Computed values

BEEF-vdW gives a 2D sheet of NpO2F2 (neptunyl(VI) fluoride) (bilayer, 0° twist, O atop F) a maximum site-projected spin moment of 1.108 Bohr magnetons and a bilayer E_bind per unit area of 0.167 J/m2.